According to PBEsol, cubic Pd2Si in Fm-3m has a bulk modulus of 182 GPa.

According to HSE03, a (110)-oriented surface of monoclinic Ag2Ba2Ca3 in C2/m (film 12.6 angstroms in thickness) has a work function of 2.52 eV.